Computed values

FeCu2In4 in I4/mmm was studied in HSE06 (remark: not the ground state), where its net spin moment equals 0.36 μB/atom.